Crystal & Space group & Theory & Result & experimental value \\
\hline
RuRh & R-3m, No. 166 & PW91 & density of states within about 0.2 eV of the Fermi level 1.073 states/eV per atom; mean Fermi velocity 5.499 10⁵ m/s & - \\
CaCl2 & Fm-3m & GGA-PBE & lowest optical phonon at the zone centre (negative if imaginary) 142.0 cm⁻¹; mean electronic relative permittivity 3.085; long-wavelength refractive index (mean over directions) 1.756; birefringence (extraordinary less ordinary index) 0.000 & CaCl2 (hydrophilite, Pnnm): refractive index 1.605 (at 589 nm) \\